Simulation summary

Formula & Symmetry & Case & Method & Remark & Result \\
\hline
PdTaF6 & C2/m & - & HSE06+D3(BJ) & - & average DOS within approximately ±0.2 eV of the Fermi level 0.551 states/eV per atom \\
Ba2Pd3In & R-3m & N_i[0], 24-atom simulation cell, with respect to the elemental phases & DFT-HSE06 & doubtful: it includes the strain energy of another functional's geometry & E_f 0.96 eV \\
Hf2Zr2Al3 & P6/mmm & Ti_Zr, 1 of 12 replaced & DFT-PBEsol & - & ΔE_sub 0.54 eV \\
RhPd2Cu9 & P4/mmm & Zn_Pd, 1 of 8 replaced & DFT-r2SCAN & - & average DOS within approximately ±0.4 eV of the Fermi level 0.525 states/eV per atom \\
ordered Cd0.6Hg0.4S & Imm2 & - & DFT-r2SCAN & - & V/N 25.7 Å³ per atom \\
CdHg2Zn2Te5 & R3m & - & Stillinger-Weber (force field) & - & incompressibility 47 GPa \\
Cd2HgSSe2(100) surface & I-4m2 & 8.5 Å thick layer & SCAN & doubtful: it includes the strain energy of another functional's geometry & surface energy γ 0.31 J/m² \\
In6Te3SeS4 & P1 & - & DFT (LDA) & doubtful: it includes the strain energy of another functional's geometry & ΔH_mix relative to In3Se2S2 (C2/m) and In3Te2S2 (C2/m) 1.514 meV/atom \\
Mg2Y3In(10-10) surface & P-3m1 & 9.1 Å thick layer & r2SCAN+SOC & - & computed VBM–CBM gap 0.00 eV \\
Ca2Cu3Ga & P6_3/mmc & Vac_Ga[0], 36-atom simulation cell, with respect to the elemental phases & r2SCAN+SOC & - & E_f 2.24 eV \\
Li2FeBr4 & Cmmm & - & DFT-HSE06 & - & lattice parameter along the a axis 7.784 Å; b 11.07 Å; lattice constant c 3.831 Å \\
W2Ir5Pt & Amm2 & Ag_Ir (site 2 of 3), 1 of 20 replaced & AM05 & - & average DOS within approximately ±0.4 eV of the Fermi level 0.701 states/eV per atom \\